Calculated properties

TiWO3 [C2/m], (100) surface, 5.2 Å film by DFT (PBEsol) → E_vac − EF 4.73 eV
(11-20)-oriented LiSrP surface [P-6m2, hexagonal], 4.2 Å thick film by DFT-LDA (remark: doubtful) → E_vac − EF 2.18 eV
(001)-oriented La3Ru2Cu4 surface [C2/m, monoclinic], 8.0 Å thick film by r2SCAN+SOC → E_vac − EF 3.31 eV
Cu2Sn3 [R-3c], (0001) surface, 5.2 Å film by BEEF-vdW → E_vac − EF 4.19 eV
ZrTiCu, (110)-cut slab, ~9 Å thick by HISS → E_vac − EF 4.06 eV
(100)-oriented Ag2Al surface [P4/nmm, tetragonal], 10.0 Å thick film by AM05 → E_vac − EF 3.94 eV
LaTaSi3, (11-20)-cut slab, ~9 Å thick, indexed on the ordered crystal's axes, outermost Si replaced by Sn by rev-vdW-DF2 → E_vac − EF 4.24 eV
ScCu2Si [Cmcm], (001) surface, 12.6 Å film by r2SCAN+D3(BJ)-ATM → E_vac − EF 3.98 eV
Zr2InAl [I-4m2], (100) surface, 6.2 Å film by DFT-LDA → E_vac − EF 4.03 eV
Pd2CuAl3 [P-3m1], (11-20) surface, 8.5 Å film by HSE06 hybrid DFT → E_vac − EF 4.81 eV
(100)-oriented CoIn2 surface [Fddd, orthorhombic], 6.4 Å thick film by HSE06 hybrid DFT → E_vac − EF 4.01 eV
(10-10)-oriented Ti3Mo3Ge2Si surface [P-62m, hexagonal], 6.0 Å thick film by DFT (PBEsol) → E_vac − EF 4.26 eV